Computed values

We ran r2SCAN meta-GGA on Ba2PdO2Cl2 (No. 139) and found that its crystallographic density D_x is 5.53 g/cc and its cohesion energy is 4.62 eV per atom. When LiCdF3 (No. 161) is calculated with r2SCAN meta-GGA, the crystallographic density D_x is 5.09 g/cc, the energy above the convex hull of competing phases is 46 meV/atom and the cohesion energy is 3.78 eV per atom. When HfCoSiH (No. 129) is calculated with r2SCAN meta-GGA, the crystallographic density D_x is 9.94 g/cc, the energy above the convex hull of competing phases is -15 meV/atom, the cohesion energy is 5.17 eV per atom and the DOS(E_F) is 0.32 per eV per atom. When Cs2NaP7 (No. 8) is calculated with r2SCAN meta-GGA, the crystallographic density D_x is 2.80 g/cc, the energy above the convex hull of competing phases is 36 meV/atom and the cohesion energy is 3.10 eV per atom. When ScTiN2 (I41/amd) is calculated with r2SCAN meta-GGA, the crystallographic density D_x is 4.86 g/cc, the energy above the convex hull of competing phases is 26 meV/atom, the cohesion energy is 6.61 eV per atom and the DOS(E_F) is 0.33 per eV per atom. We ran r2SCAN meta-GGA on Hg2Co3O7 (No. 8) and found that its crystallographic density D_x is 6.11 g/cc, its energy above the convex hull of competing phases is 39 meV/atom, its cohesion energy is 3.84 eV per atom and its DOS(E_F) is 0.17 per eV per atom. When BaSeS (No. 127) is calculated with r2SCAN meta-GGA, the crystallographic density D_x is 4.62 g/cc and the cohesion energy is 4.12 eV per atom. When ThSbS (Pnma) is calculated with r2SCAN meta-GGA, the crystallographic density D_x is 8.17 g/cc, the energy above the convex hull of competing phases is 126 meV/atom, the cohesion energy is 5.31 eV per atom and the DOS(E_F) is 0.41 per eV per atom.